compound & symmetry & case & theory & separation of the strontium–fluorine neighbours most extended by the load at 0% applied tensile strain [Å] & separation of the strontium–fluorine neighbours most extended by the load at 1% applied tensile strain [Å] & separation of the strontium–fluorine neighbours most extended by the load at 2.5% applied tensile strain [Å] & separation of the strontium–fluorine neighbours most extended by the load at 5% applied tensile strain [Å] & separation of the strontium–fluorine neighbours most extended by the load at 7.5% applied tensile strain [Å] & separation of the strontium–fluorine neighbours most extended by the load at 10% applied tensile strain [Å] \\
\hline
strontium difluoride (SrF₂) & Fm3̄m & fluorite lattice, pulled along [111], free to deform laterally and in shear & r2SCAN & 2.507 & 2.524 & 2.552 & 2.604 & 2.663 & 2.727 \\